We ran ωB97M-V/SMD//B3LYP-D4 on the second transition state in the aqueous cleavage of the Ge-H bond of Ge(SiH3)F2-H (a cluster model of SiGe) by water (3 further explicit waters, in pure water, associative path; at this point: Ge-H breaks and H transfer) and found that its WBI of the Ge–H bond to the leaving group is 0.32, its charge of the central Ge in Knizia's intrinsic atomic orbital scheme is 1.30 e and its charge of the departing H atom in the intrinsic atomic orbital basis is -0.23 e.